Computed values

amorphous As2Se3, reaction Se-Se + H2 → Se-H + H-Se of one molecule with one Se-Se bond, at one 2.37 Å bond picked for a low product, with the attacked Se bonded to 1 Se and 1 As, and the leaving Se to 1 Se and 1 As at an angle of 97° to the bond, in the product
functional: r2SCAN+rVV10
remark: a learned potential made the glass
distance from the attacked Se to the leaving Se: 4.27 Å
distance from the attacked Se to the molecule's attacking H: 1.48 Å
distance from the molecule's attacking H to the transferred H: 3.37 Å
distance from the leaving Se to the transferred H: 1.48 Å